Calculated properties

crystal; symmetry; functional; result
trigonal AuAgCl6; P312; r2SCAN meta-GGA; wavenumber of the lowest-lying optical phonon at the Brillouin zone centre (negative if imaginary) 46.98 cm^-1
TaNbV2O10; Amm2; DFT (PBEsol); "wavenumber of the lowest-lying optical phonon at the Brillouin zone centre (negative if imaginary) -75.21 cm^-1; one-third of the trace of the high-frequency dielectric tensor 5.492; isotropically averaged refractive index n(λ → ∞) 2.344"